DFT results

r2SCAN gives BaTi12Se16 (P-1) a net magnetization of 0.00 Bohr magnetons per atom.
r2SCAN predicts that hexagonal DyZnIn (#194) has an incompressibility of 72 GPa.
r2SCAN predicts that rhombohedral Ga12Al6Sn (#166) has a number of electrons in occupied 4s states per Ga atom of 1.2, an occupied Ga 4s band centre relative to EF of -5.83 eV, a number of electrons in occupied 4p states per Ga atom of 1.9, an occupied Ga 4p band centre relative to EF of -3.96 eV, a number of electrons in occupied 3p states per Al atom of 1.9 and an occupied Al 3p band centre relative to EF of -4.54 eV.
HSE06 predicts that Na6Cu9(PO4)8 (P-1) has a largest magnitude of the magnetisation integrated over one Cu-centred atomic sphere of 0.78 μ_B.
r2SCAN predicts that tetragonal RaAg2GeS4 (#121) has a normalized first moment of the occupied S 3p projected density of states about the VBM of -3.18 eV.
r2SCAN predicts that Au6SnBi (Pmm2) has an Au 5d projected DOS at the Fermi level (states/eV per Au atom) of 0.082, a Sn 5s projected DOS at the Fermi level (states/eV per Sn atom) of 0.10, a Sn 5p projected DOS at the Fermi level (states/eV per Sn atom) of 0.38, a Bi 6s projected DOS at the Fermi level (states/eV per Bi atom) of 0.025 and a Bi 6p projected DOS at the Fermi level (states/eV per Bi atom) of 0.55.
r2SCAN predicts that cubic Nb6CrGa (#200) has a shortest Nb–Nb distance of 2.53 Å, a shortest Nb–Cr bond length of 2.87 Å and a shortest Nb–Ga bond length of 2.90 Å.
r2SCAN predicts that hexagonal TaSi2 has an absorption cross section per particle volume (C_abs/V) for a small sphere immersed in water, 400 to 700 nm of 6.5 μm²/μm³ and an absorption cross section per particle volume (C_abs/V) for a small sphere immersed in water, 700 to 1350 nm of 3.4 μm²/μm³.
r2SCAN gives YPt3O6 (Cmmm) an Im ε_inter at ħω = 3 eV of 7.0 and an Im ε_inter at ħω = 5 eV of 5.6.
r2SCAN predicts that orthorhombic SrGaO(BO3) (#56) has a number of electrons in occupied 4s states per Ga atom of 0.5, a normalized first moment of the occupied Ga 4s projected density of states about the VBM of -5.61 eV, a number of electrons in occupied 4p states per Ga atom of 0.8, a normalized first moment of the occupied Ga 4p projected density of states about the VBM of -3.34 eV, a number of electrons in occupied 2p states per B atom of 1.0 and a normalized first moment of the occupied B 2p projected density of states about the VBM of -3.69 eV.
r2SCAN+U predicts that monoclinic HgCrNpO6 (#15) has a net magnetization of 0.33 Bohr magnetons per atom.
r2SCAN predicts that rhombohedral BaLa2Pt9 (#166) (remark: metallic, and in good metals electrons carry most of the heat) has a ratio of bulk to shear moduli (K/G) of 2.96, a vl of 3.88 km s⁻¹, a transverse sound velocity of 1.87 km s⁻¹, an average acoustic velocity of 2.10 km s⁻¹, a Debye temperature (ΘD) of 232 K and a κph,min of 0.58 W m⁻¹ K⁻¹.
r2SCAN predicts that tetragonal LaYIr2P2O2 (#99) has an Im ε_inter at ħω = 3 eV of 8.2 and an Im ε_inter at ħω = 5 eV of 5.6.
r2SCAN predicts that monoclinic Cu2P3O10 (#11) has a shear modulus G of 45.7 GPa, a Young's modulus of elasticity of 118 GPa, a Poisson's ratio of 0.29, a calculated density of 3.76 g/cc, a bulk modulus (K) of 85.9 GPa and a universal elastic anisotropy (AU) of 1.4.
r2SCAN gives tetragonal LaY5Au4 (#123) a number of electrons in occupied 5d states per La atom of 2.5, an occupied La 5d band centre relative to EF of -0.83 eV, a number of electrons in occupied 4f states per La atom of 0.1, an occupied La 4f band centre relative to EF of -0.46 eV, a number of electrons in occupied 4d states per Y atom of 2.1 and an occupied Y 4d band centre relative to EF of -2.28 eV.
r2SCAN gives tetragonal PrCoGe (#129) a maximum atomic-sphere spin moment excluding 4f moments of 1.51 μ_B.
r2SCAN gives hexagonal Sr2Zn3In6 (#189) an Im ε_inter at ħω = 0.5 eV of 34, an Im ε_inter at ħω = 0.75 eV of 37, an Im ε_inter at ħω = 1 eV of 34, an Im ε_inter at ħω = 1.25 eV of 36, an Im ε_inter at ħω = 1.5 eV of 28 and an Im ε_inter at ħω = 2 eV of 32.
r2SCAN gives tetragonal Hf2TiZn (#123) an Im ε_inter at ħω = 0.5 eV of 52, an Im ε_inter at ħω = 0.75 eV of 46, an Im ε_inter at ħω = 1 eV of 35, an Im ε_inter at ħω = 1.25 eV of 24, an Im ε_inter at ħω = 1.5 eV of 17 and an Im ε_inter at ħω = 2 eV of 18.
r2SCAN gives hexagonal La3Mg3AuIn2 (#189) a stiffness coefficient c11 of 70.3 GPa, a stiffness coefficient c12 of 32.1 GPa, a stiffness coefficient c13 of 47.2 GPa, a stiffness coefficient c33 of 75.3 GPa and a stiffness coefficient c44 of 39.5 GPa.
r2SCAN shifted to the HSE06 gap gives triclinic Zr2ON2 (#1) a RI at 589 nm (vibration direction 49° from a) of 2.69, a real part of the refractive index at 589 nm with the electric field 25° off the b axis of 2.70 and a refractive index (589 nm, 34° from c) of 2.73.
r2SCAN shifted to the HSE06 gap gives rhombohedral CdIn2TiO6 (#146) a photon energy hν at the 1 per micron onset of direct absorption of 3.87 eV, a theoretical offset of the absorption onset above the band gap of 0.29 eV, a photon energy hν at the 10 per micron onset of direct absorption of 4.45 eV, an α_direct at λ = 589 nm of 0.00 per μm and an ideal PCE at 0.5 μm absorber thickness (direct transitions only) of 0.1 %.
r2SCAN predicts that orthorhombic CeRuB2 (#62) has a shortest B–B distance of 1.72 Å, a shortest Ru–B bond length of 2.25 Å and a shortest Ce–B bond length of 2.71 Å.
r2SCAN predicts that tetragonal Ca2MgNi4Sb3 (#115) has a hyperbolic bandwidth of 0.00 eV and an interband ε2 averaged over 800–2500 nm of 24.
r2SCAN + spin-orbit coupling predicts that triclinic C16H13NO3S (#2) has a VB spin splitting of 0.00 meV, a linear spin-splitting coefficient for holes of 0.00 eV Å, a SOC-induced conduction-band spin splitting of 0.00 meV and a conduction band spin splitting parameter αc of 0.00 eV Å.
r2SCAN predicts that orthorhombic Mn2PtN (#59) has a DOS at the Fermi level (SOC included) of 0.31 per eV per atom and a binding energy per atom relative to free atoms (SOC included) of 4.65 eV atom⁻¹.
r2SCAN gives tetragonal BaAu8Zn4 (#139) an Im ε_inter at ħω = 0.5 eV of 91, an Im ε_inter at ħω = 0.75 eV of 85, an Im ε_inter at ħω = 1 eV of 61, an Im ε_inter at ħω = 1.25 eV of 40, an Im ε_inter at ħω = 1.5 eV of 26 and an Im ε_inter at ħω = 2 eV of 15.
r2SCAN gives tetragonal ScHfN2 (#123) an average volume of scandium atoms by Bader partitioning of 8.7 Å³, an average volume of hafnium atoms by Bader partitioning of 11.0 Å³ and an average volume of nitrogen atoms by Bader partitioning of 13.0 Å³.
HSE06 predicts that hexagonal CaBeP (#194) has a theoretical bandgap energy of 0.00 eV.
r2SCAN gives triclinic Pd3Cu2Au6 (#2) a Pd 4d projected DOS at the Fermi level (states/eV per Pd atom) of 0.32, a Cu 3d projected DOS at the Fermi level (states/eV per Cu atom) of 0.092 and an Au 5d projected DOS at the Fermi level (states/eV per Au atom) of 0.086.
r2SCAN+U predicts that Al19CrO30 (P1) has a stiffness coefficient c44 of 152 GPa, a stiffness coefficient c55 of 152 GPa, a stiffness coefficient c66 of 162 GPa, a stiffness coefficient c14 of 27.7 GPa, a stiffness coefficient c15 of 1.6 GPa and a stiffness coefficient c16 of -3.7 GPa.
HSE06 gives tetragonal EuRh2Ge2 (#139) a theoretical bandgap energy of 0.00 eV.
r2SCAN predicts that orthorhombic La2Pt9Al (#65) has a number of electrons in occupied 3p states per Al atom of 2.2 and an occupied Al 3p band centre relative to EF of -4.16 eV.